DFT results

orthorhombic GeO4Sn (space group Cmmm), Va_Ge⁰, supercell of 24 atoms by DFT-PBEsol -> mean outward shift of the defect site's first shell of neighbours 0.136 Å, largest shift of a host atom 0.231 Å
triclinic Hf3O8Zr (space group P1), Va_Hf⁰ (site 1 of 3), supercell of 36 atoms by DFT-PBEsol (remark: doubtful) -> net spin moment of the cell 0.005 μB, largest spin moment on one atom 0.002 μB